Simulation summary

According to PBEsol, Fe3Ni3Sb2As (P-6) (remark: not the ground state) has a lowest q = 0 optical phonon frequency ν_opt (minus sign if imaginary) of 60.55 cm^-1.
At the HSE06 level, CdIn2O6Zn2 (R3m) ((11-20) biaxial strain, ε∥ = +3%, ε⊥ = 0) shows a lowest q = 0 optical phonon frequency ν_opt (minus sign if imaginary) of 48.85 cm^-1.
At the MACE-MPA-0 (machine-learned potential) level, MoPt2 (I4/mmm) shows a lowest q = 0 optical phonon frequency ν_opt (minus sign if imaginary) of 96.31 cm^-1.
According to r²SCAN, AsGeV (I4mm) has a lowest q = 0 optical phonon frequency ν_opt (minus sign if imaginary) of 159.5 cm^-1.
At the PBEsol+U level, AgO4PZn (I-4) (biaxial ε∥ = -0.8%, (001) plane) shows a lowest q = 0 optical phonon frequency ν_opt (minus sign if imaginary) of 72.57 cm^-1, an average high-frequency dielectric constant of 3.154, a static refractive index n(0) averaged over directions of 1.776 and an extraordinary minus ordinary refractive index of -0.004.
According to MACE-MPA-0 (machine-learned potential), B19 PtV (Pmma) (uniaxial strain ∥ [010]: +1.6%, transverse dimensions constant) has a lowest q = 0 optical phonon frequency ν_opt (minus sign if imaginary) of 74.02 cm^-1.
According to PET-OMat-S (machine-learned potential), ordered Cd0.5Zn0.5Se0.25Te0.75 (Pmm2) has a lowest q = 0 optical phonon frequency ν_opt (minus sign if imaginary) of 38.74 cm^-1, an average lattice thermal conductivity at 300 K of 4.470 W/mK and a direction-averaged lattice contribution to the thermal conductivity at 300 K with every element isotopically pure of 4.548 W/mK.
According to r²SCAN, Ag3CaGa2 (Cmmm) (biaxial ε∥ = +2%, (001) plane) (remark: doubtful) has a lowest q = 0 optical phonon frequency ν_opt (minus sign if imaginary) of 51.66 cm^-1.
At the LDA level, B1 PbS (biaxial ε∥ = -2%, (111) plane) shows a lowest q = 0 optical phonon frequency ν_opt (minus sign if imaginary) of 78.90 cm^-1.
At the MACE-MPA-0 (machine-learned potential) level, InGa6As4Sb3 (Cm) shows a lowest q = 0 optical phonon frequency ν_opt (minus sign if imaginary) of 41.55 cm^-1.
At the PBEsol level, BaAu5Zn (I-4m2) shows a lowest q = 0 optical phonon frequency ν_opt (minus sign if imaginary) of 24.62 cm^-1.
At the PBEsol level, Rh2Ti (Cmmm) (biaxial ε∥ = +1%, (001) plane) shows a lowest q = 0 optical phonon frequency ν_opt (minus sign if imaginary) of 108.4 cm^-1.